DFT results

crystal  case  functional  remark  core-level Zn 2p3/2 binding energy (from the vacuum level of the adsorbate-free surface, calibrated to one measured line) [eV]
hydroxylated (0001) surface of wurtzite ZnO with 5.6 bridging OH groups per nm²  surface Zn atom (bonded to 4 O, and to F of the adsorbate; 1.1 Å below the adsorbate-free surface's top heavy atom) beside intact adsorbed ClF3, surface coverage 0.92 nm⁻²  r²SCAN ΔSCF on r²SCAN+rVV10 geometries  its lab check passed, but had no case like this; the slab has an unscreened polarization field; partly dissociated, with a bond stretched by over 18%; the slab's own field lowers the top's lines by roughly 0.2 eV against the substrate's; its calibration, in a metal, may not carry over; at best metastable, as a reacted form is lower; a bond of the surface opens  1024.33